DFT results

orthorhombic GeSe₂ in No. 43 (T = 300 K) was studied in r2SCAN+rVV10, where its 50% thermal conductivity accumulation frequency equals 37 cm-1 and its 90% thermal conductivity accumulation frequency equals 145 cm-1. MgFeF6 in P-1 (at 300 K) was studied in r2SCAN+U, where its 50% thermal conductivity accumulation frequency equals 72 cm-1 and its 90% thermal conductivity accumulation frequency equals 291 cm-1.